compound, space group, case, theory, "near-Fermi-level density of states (DOS, window half-width ≈ 0.4 eV) [states/eV per atom]"
Ba-Pt-Pd compound Ba8Pt2Pd3, C2/m, "neutral Pd on the Pt site, supercell size: 26 atoms", r²SCAN, 0.522